Computed values

Calculations on Mg3Fe9O16 (magnesium iron oxide) (P1) with r2SCAN+U yield a total magnetic moment per atom of 0.50 Bohr magnetons per atom.
With r2SCAN+rVV10, we obtain for CsCu2F6 (cesium copper fluoride) (I41/amd) a largest local moment of 0.98 μB, a saturation magnetisation μ_0M_s of 0.00 T, a magnitude of the spin polarisation of the Fermi-level density of states of 0.00 % and an E(lowest non-FM order) − E(FM) of -41 meV per magnetic atom.
With r²SCAN, we obtain for the (0001) surface of Ta3Fe3BiSb2 (P3m1) (no spin) (remark: may be polar) a surface energy of 1.83 J/m².
With r2SCANh, we obtain for V(AsO3)(O2) (Cc) a total magnetic moment per atom of 0.00 Bohr magnetons per atom.
Calculations on Mn4NiRhGaSi (Pmm2) with r²SCAN yield a mean atomic volume of 12.8 Å3/atom.
Calculations on W2Ga3Si (tungsten gallium silicide) (Cmce) (NSP calculation) with r²SCAN yield a mean atomic volume of 17.0 Å3/atom.
Calculations on CrTh2N3 (chromium thorium nitride) (Immm) with PBEsol yield a total magnetic moment per atom of 0.00 Bohr magnetons per atom.
Calculations on Ag2CuO(SeO3) (P-1) with r2SCAN+rVV10 yield a formation energy from the elements of -0.55 eV per atom.